According to DD-PBE0 on HSE06 geometries, manganese replacing gallium adjacent to magnesium replacing gallium (MnGa–MgGa) in hexagonal GaN (charge -1, spin 2, about Cs symmetry, nucleus: Mg with 4 N at 2.03 to 2.09 Å, part of the defect, 3.13 Å from the atom with the most spin) (remark: the sign means little, as η is near 1) has a magnesium-25 quadrupole coupling constant eQV_zz/h of -3.11 MHz.
At the PBEsol on HSE06 geometries level, magnesium replacing zirconium adjacent to carbon replacing oxygen (MgZr–CO) in baddeleyite (ZrO2) (charge +1, spin 1/2, on the O site with 3 Zr at a mean 2.09 Å, about C1 symmetry, nucleus: Mg with 4 O at 1.95 to 2.05 Å and 1 C at 2.10 Å, part of the defect, 2.1 Å from the atom with the most spin) (remark: this charge is never the stable one; the sign means little, as η is near 1) shows a magnesium-25 quadrupole coupling constant eQV_zz/h of 7.02 MHz.
According to r²SCAN on HSE06 geometries, Mg on Si's site next to vanadium (V, which isn't a vacancy) on Si's site in 4H-SiC (space group P63mc) (4H polytype, charge +1, spin 1, on the hexagonal site of Si and the quasi-cubic site of Si, about Cs symmetry, nucleus: Mg with 4 C at 2.09 to 2.16 Å, part of the defect, 2.12 Å from the atom with the most spin) has a magnesium-25 quadrupole coupling constant eQV_zz/h of -8.25 MHz and an atomic spin population (Voronoi partitioning) of 0.093 electrons.
According to r²SCAN on HSE06 geometries, B on Mg's site next to B on Mg's site in MgO (space group Fm-3m) (charge +1, spin 1/2, about C2 symmetry, nucleus: Mg with 6 O at 2.00 to 2.15 Å and 1 B at 2.43 Å, 2.43 Å from the atom with the most spin, mean of 2 alike) (remark: this charge is never the stable one) has a magnesium-25 quadrupole coupling constant eQV_zz/h of -5.59 MHz and an atomic spin population (Voronoi partitioning) of 0.002 electrons.
At the PBEsol on HSE06 geometries level, an aluminum vacancy adjacent to magnesium replacing aluminum (VAl–MgAl) in wurtzite AlN (charge 0, spin 1, about Cs symmetry, nucleus: Mg with 4 N at 2.01 to 2.06 Å, part of the defect, 3.11 Å from the atom with the most spin) (remark: the ground state is unsure; may be spin-contaminated) shows a magnesium-25 quadrupole coupling constant eQV_zz/h of 6.25 MHz and an atomic spin population (Voronoi partitioning) of -0.002 electrons.
At the r²SCAN on HSE06 geometries level, zirconium replacing indium adjacent to magnesium replacing indium (ZrIn–MgIn) in bixbyite In2O3 (space group #206) (charge +1, spin 1/2, on the In site with 6 O at a mean 2.18 Å and the In site with 6 O at a mean 2.19 Å, about C1 symmetry, nucleus: Mg with 6 O at 2.12 to 2.20 Å, part of the defect, 2.19 Å from the atom with the most spin) shows a magnesium-25 quadrupole coupling constant eQV_zz/h of 5.58 MHz and an atomic spin population (Voronoi partitioning) of -0.005 electrons.